When a two-dimensional crystal of MnP$_2$SnS$_6$ is calculated with LDA, the electron affinity is 4.72 eV.
When the neutral Se vacancy ($\mathrm{V_{Se}}$) (3-fold site) in a sheet of Sb$_2$Se$_2$Te (biaxial strain ε$_∥$ = +1.5%, cell size 35 atoms) is calculated with HSE03 (remark: doubtful), the electron affinity is 4.26 eV.